First-principles data

Task: estimate the MACE-MPA-0+D3(BJ) (machine-learned potential) result for ScBiO₂Te (space group I4mm).
Answer: elastic tensor component C44 22.65 GPa, Poisson's ratio from the Hill-averaged bulk and shear moduli 0.323, polycrystalline longitudinal elastic wave velocity v_l 4.296 km s⁻¹, transverse sound velocity v_t of the polycrystalline aggregate 2.198 km s⁻¹ and θ_D^el 280.1 K

Task: estimate the DFT (PBEsol) result for YInN₂ (space group R3̄m).
Answer: bulk elastic modulus 172 GPa